Calculated properties

[HISS] monoclinic barium silver chromium telluride (BaAgCrTe₃) [P2₁/m], (001) facet, t_film = 9.5 Å (remark: doubtful: it includes the strain energy of another functional's geometry): γ_surf = 0.35 J m⁻²
[HSE03] rhombohedral manganese gold carbide (Mn₂AuC) [R3̄m], (112̄0) facet, t_film = 8.6 Å: calculated electronic band gap = 0.00 eV
[DFT (PBEsol)] rhombohedral palladium germanide (Pd₃Ge₄) [R3̄m], (112̄0) facet, t_film = 3.9 Å (remark: doubtful): D(E) averaged from about 0.2 eV below to about 0.2 eV above EF = 0.510 states/eV per atom
[DFT (r2SCAN)] In3Ga5P2As6 [P1]: unit-cell parameter a = 4.078 Å, unit-cell parameter b = 9.158 Å, unit-cell edge length c = 10.82 Å
[hybrid DFT (HSE06)] hexagonal intermetallic LaPtPdIn [P6₃mc], (101̄0) facet, t_film = 4.0 Å (remark: doubtful: it includes the strain energy of another functional's geometry): γ_surf = 1.34 J m⁻²
[DFT (PBEsol)] hexagonal AsB₂Nb₄Sn [P6̄m2]: C33 = 300.6 GPa, C44 = 153.4 GPa, Voigt-Reuss-Hill Poisson ratio ν_VRH = 0.255, longitudinal sound velocity vl (polycrystalline) = 6.380 km/s, vt (polycrystal) = 3.657 km/s, Debye temperature derived from elastic moduli = 487.0 K
[DFT (r2SCAN)] TeO3 [R-3c], Se substituting for Te, 1 in 8: unit-cell parameter a = 4.905 Å, unit-cell edge length c = 12.98 Å, average distance from the dopant site to its 6 nearest neighbors = 1.830 Å, volume change per atom = -2.308 %
[hybrid DFT (HSE06)] tetragonal intermetallic Co₄NiIn₅ [P4/mmm], (110) facet, t_film = 6.5 Å: D(E) averaged from about 0.2 eV below to about 0.2 eV above EF = 0.199 states/eV per atom, spin polarization around the Fermi energy = 24.25 %, largest on-site spin moment = 1.892 Bohr magnetons
[DFT (PBEsol)] tetragonal zirconium tantalum nitride (Zr₄TaN₄) [I4/m]: ΔHf = -1.68 eV atom⁻¹
[DFT (r2SCAN)] tetragonal intermetallic RuNi₆Zn [P4/mmm], neutral missing Zn atom, 32-site supercell: D(E) averaged from about 0.4 eV below to about 0.4 eV above EF = 0.791 states/eV per atom, spin polarization around the Fermi energy = -33.71 %, total magnetic moment per cell = 21.95 Bohr magnetons, largest on-site spin moment = 1.641 Bohr magnetons
[rev-vdW-DF2] rhombohedral CGeInV [R3m], 2D slab, layer count 4 (remark: doubtful): work function Φ = 4.12 eV
[DFT (r2SCAN)] La2WO6 [Pmn21], (010) surface, 8.8 Å film: γ_surf = 0.65 J m⁻²
[SG4] Li3TaNb2Co3Al3 [Cc]: atomic volume = 13.3 Å3/atom
[DFT (r2SCAN)] Zr2Pt2GaAl [P-6m2], neutral Al vacancy, 36-atom cell: D(E) averaged from about 0.4 eV below to about 0.4 eV above EF = 0.636 states/eV per atom
[PBE0] cotunnite hafnium dioxide [Pnma], Gd substituting for Hf, 6.25% Gd doping: calculated HOMO-LUMO energy gap ΔEHL = 0.000 eV
[DFT (r2SCAN)] rhombohedral intermetallic Pt₂NiAl₃ [R3m], Ga substituting for Al (site 2 of 3), 4.76% Ga doping: D(E) averaged from about 0.4 eV below to about 0.4 eV above EF = 0.473 states/eV per atom